Crystal & Case & Functional & Remark & O 1s core-level shift (CLS) from the mean O binding energy in the pristine film [eV] \\
\hline
amorphous InGaZnO4 (cooled at 270 K/ps) & O atom (neighbours Ga at 1.82 Å (which has 4 O), In at 2.14 Å (5 O), In at 2.20 Å (6 O)), defect-free, quenched sample 4 & LAK ΔSCF on r2SCAN geometries & not checked against measurements; a learned potential made the glass & -0.43 \\